hydroxylated monoclinic HfO2(-111), with 2.3 terminal OH, 2.3 bridging OH and 2.3 H2O per nm², surface Hf atom (bonded to 6 O, and to O of the adsorbate; 1.9 Å below the adsorbate-free surface's top heavy atom) beside the adsorbed product of the step O-H* + Ti(OiPr)4 → O-Ti(OiPr)3* + iPrOH, coverage 0.76 per nm²
functional: HSE06 ΔSCF on r2SCAN+rVV10 geometries
remark: its lab check passed, but had no case like this; its calibration, in a metal, may not carry over; the product may have lower forms; less sure for a transition metal in a compound
BE(Hf 4f7/2) relative to E<sub>vac</sub> of the surface prior to adsorption (single-line experimental calibration): 20.93 eV